DFT results

Compound  Case  Functional  Remark  Surface diffuseness 1 − p (0 = fully specular)  Surface-scattering contribution to the resistivity–thickness product per surface, thick-film limit, averaged over current directions [μΩ cm nm]  Thickness-normalized surface resistivity contribution, Δρ·t per surface, thick film, [1-10] current direction [μΩ cm nm]  Thickness-normalized surface resistivity contribution, Δρ·t per surface, thick film, [001] current direction [μΩ cm nm]
fluorite PtAl2(110) under a thin melt-quenched Al2O3 layer  layer areal density 51 atoms/nm², average of 2 samples, 148 Å² in-plane cell  r²SCAN + Boltzmann transport  this method missed its lab check on pure metals; a learned potential made the layer  0.897  13.04  12.50  13.58